First-principles data

BLYP predicts that Cd6SnS3Se4 (space group Cm) (+2% biaxial strain in the (001) plane) has a density of states within about 0.4 eV of the Fermi level of 0.079 states/eV per atom.

r²SCAN gives MgPd$_5$Al$_2$ (space group #139) a calculated band gap of 0.00 eV.

vdW-DF-cx gives LuCoGaO$_4$ (space group #8) a largest spin moment on one atom of 2.398 μB.

r²SCAN gives TiTe$_3$Se (space group #40) (at the lattice parameters of HfTe$_3$Se) a bulk modulus of 22 GPa.